Crystal, Symmetry, Functional, Formation energy [eV atom⁻¹], measured
Zn3Ni, #221, DFT-r2SCAN, -0.16, -
Au2Ta8C7, #164, DFT-r2SCAN, -0.60, -
B2 OsHf, -, DFT-r2SCAN, -0.77, formation enthalpy = -93.4 kJ/mol
Zn2Ga2S5, P1, DFT-r2SCAN, -0.87, -
Lu4Hf3O12, P-1, DFT-r2SCAN, -3.85, -
Nb11LuO29, #1, DFT-HSE06, -2.81, -
PtZn2O4, #8, DFT-r2SCAN, -1.22, -
GaIn3N4, #186, DFT-r2SCAN, -0.21, -
Co2BaP4, #139, DFT-r2SCAN, -0.68, -
TaSeCl, P21/m, vdW-DF-cx, -1.06, -
PdCa2, #189, DFT-r2SCAN, -0.51, -
HfNiLi2O4, #91, r2SCAN+U, -2.60, -